Q: What does LDA+U give for beta-BaHfP2O8 (remark: doubtful)?
A: The direction-averaged hole mass m_h (harmonic mean) is 2.490 m_e.

Q: What does r²SCAN give for LiOsF6 [P312] (remark: doubtful)?
A: The direction-averaged hole mass m_h (harmonic mean) is 5.716 m_e.

Task: estimate the r²SCAN result for Sr2SnO2SeS [Cm].
Answer: direction-averaged hole mass m_h (harmonic mean) 1.062 m_e, maximum phonon frequency at Γ (simulation cell) 595.9 1/cm and formation energy referenced to the C2/m phases of Sr2SnO2S2 and Sr2SnO2Se2 3.976 meV/atom

Task: estimate the r2SCAN+rVV10 result for CaInAlS4 [Cmcm] (remark: doubtful).
Answer: direction-averaged hole mass m_h (harmonic mean) 1.359 m_e

Q: What does r²SCAN give for Sr6SSe3Te2 [C2/m]?
A: The direction-averaged hole mass m_h (harmonic mean) is 0.469 m_e and the maximum phonon frequency at Γ (simulation cell) is 185.7 1/cm.

Task: estimate the PBEsol result for BaTiAs2O8 [P-3] (remark: doubtful).
Answer: direction-averaged hole mass m_h (harmonic mean) 1.884 m_e

Q: What does LDA give for Cs2SnCl4Br2 [C2/m] (remark: doubtful)?
A: The direction-averaged hole mass m_h (harmonic mean) is 2.182 m_e.

Task: estimate the r2SCAN+rVV10 result for GeSb4STe6 [P-3m1] (remark: doubtful: the gap is so narrow that the bands may be inverted).
Answer: direction-averaged hole mass m_h (harmonic mean) 0.091 m_e

Task: estimate the r²SCAN result for RbKBaSnI6 [R3].
Answer: direction-averaged hole mass m_h (harmonic mean) 1.233 m_e, maximum phonon frequency at Γ (simulation cell) 105.0 1/cm and formation energy referenced to the R3 phases of K2BaSnI6 and Rb2BaSnI6 1.701 meV/atom

Task: estimate the r²SCAN result for Cu2GaAlSe4 [I-42m].
Answer: direction-averaged hole mass m_h (harmonic mean) 0.297 m_e

Task: estimate the r²SCAN result for CsRb5OTe2 [Cm] (remark: doubtful).
Answer: direction-averaged hole mass m_h (harmonic mean) 5.574 m_e

Task: estimate the MGGAC result for Li2BaTiO4 [I-42m].
Answer: direction-averaged hole mass m_h (harmonic mean) 1.415 m_e